SiSb<sub>2</sub>Te<sub>4</sub> in R-3m, 2D sheet, 2-layer slab
functional: optPBE-vdW
calculated electronic band gap: 0.44 eV

VPd in Pnma, (110) surface, 5.9-Å-thick slab
functional: DFT (PBEsol)
specific surface energy: 2.26 J/m2

K<sub>2</sub>CuVSe<sub>4</sub> in Fddd, (100) surface, 4.2-Å-thick slab
functional: HISS
EA: 3.52 eV

Sc<sub>3</sub>InHf<sub>2</sub>N<sub>6</sub> in Pm, neutral Sc antisite on the Hf site (site 1 of 2), vs. pure elements, 24 atoms/cell
functional: r2SCAN meta-GGA
remark: doubtful
E<sub>form</sub>: -0.73 eV

Pt<sub>5</sub>Ni in Cmmm, (010) surface, 11.6-Å-thick slab
functional: DFT (PBEsol)
work function: 5.72 eV

Mg<sub>2</sub>PtGaO<sub>6</sub> in R3, Cd atom occupying a Ga lattice site, 1 out of 4
functional: OFR2
density of states N(E) averaged over approximately E<sub>F</sub> ± 0.4 eV: 0.466 states/eV per atom

AcSCl in F-43m
functional: r2SCAN meta-GGA
calculated direct band gap: 4.186 eV

Rh<sub>2</sub>AgSn<sub>4</sub> in R-3m, Ru atom occupying a Rh lattice site, 1 out of 8
functional: DFT (PBEsol)
density of states N(E) averaged over approximately E<sub>F</sub> ± 0.4 eV: 0.438 states/eV per atom